DFT results

HSE gives a neutral Cr vacancy (site 3 of 3) in Nb4WCr3N4 (P4mm) (48-atom cell) an electronic density of states near the Fermi level (within about 0.4 eV) of 0.270 states/eV per atom.